{"formula": "ScHfAs2 (scandium hafnium arsenide)", "sg": "#141", "xc": "r²SCAN", "mean Bader atomic volume of scandium [Å³]": 10.9, "mean Bader atomic volume of hafnium [Å³]": 14.2, "mean Bader atomic volume of arsenic [Å³]": 27.3}
{"formula": "Zr3Ru2In", "sg": "P4/mmm", "xc": "r²SCAN", "mean Bader atomic volume of zirconium [Å³]": 14.7, "mean Bader atomic volume of ruthenium [Å³]": 21.8, "mean Bader atomic volume of indium [Å³]": 26.2}
{"formula": "gadolinium monophosphide (GdP)", "sg": "#225", "xc": "r²SCAN", "mean Bader atomic volume of gadolinium [Å³]": 17.3, "mean Bader atomic volume of phosphorus [Å³]": 30.1}
{"formula": "Fr3K(SeO3)2", "sg": "#164", "xc": "r²SCAN", "mean Bader atomic volume of francium [Å³]": 41.2, "mean Bader atomic volume of potassium [Å³]": 19.5, "mean Bader atomic volume of selenium [Å³]": 21.7, "mean Bader atomic volume of oxygen [Å³]": 17.8}
{"formula": "intermetallic Y2Mg3Ni2", "sg": "#12", "xc": "r²SCAN", "mean Bader atomic volume of yttrium [Å³]": 17.9, "mean Bader atomic volume of magnesium [Å³]": 14.9, "mean Bader atomic volume of nickel [Å³]": 32.8}
{"formula": "Y5Ga6", "sg": "Cmmm", "xc": "r²SCAN", "mean Bader atomic volume of yttrium [Å³]": 17.9, "mean Bader atomic volume of gallium [Å³]": 27.5}
{"formula": "EuTiN2 (europium titanium nitride)", "sg": "#59", "xc": "r²SCAN", "mean Bader atomic volume of europium [Å³]": 18.1, "mean Bader atomic volume of titanium [Å³]": 7.9, "mean Bader atomic volume of nitrogen [Å³]": 14.6}
{"formula": "CsCl-type PdIn", "xc": "r²SCAN", "mean Bader atomic volume of palladium [Å³]": 18.5, "mean Bader atomic volume of indium [Å³]": 16.4}
{"formula": "BaPdAgGe2 (barium palladium silver germanide)", "sg": "#119", "xc": "r²SCAN", "mean Bader atomic volume of barium [Å³]": 25.0, "mean Bader atomic volume of palladium [Å³]": 21.7, "mean Bader atomic volume of silver [Å³]": 20.6, "mean Bader atomic volume of germanium [Å³]": 21.4}
{"formula": "CaZrSi2O7", "sg": "#5", "xc": "r²SCAN", "mean Bader atomic volume of calcium [Å³]": 12.1, "mean Bader atomic volume of zirconium [Å³]": 10.3, "mean Bader atomic volume of silicon [Å³]": 2.8, "mean Bader atomic volume of oxygen [Å³]": 15.5}
{"formula": "intermetallic VZn15", "sg": "#187", "xc": "r²SCAN", "mean Bader atomic volume of vanadium [Å³]": 12.2, "mean Bader atomic volume of zinc [Å³]": 14.3}
{"formula": "LaP2", "sg": "Cc", "xc": "r²SCAN", "mean Bader atomic volume of lanthanum [Å³]": 21.3, "mean Bader atomic volume of phosphorus [Å³]": 24.2}